Mg2Y6N (Fm-3m) (-2.4% biaxial strain in the (001) plane) was studied in GGA-PBEsol, where its calculated band-gap energy equals 0.00 eV.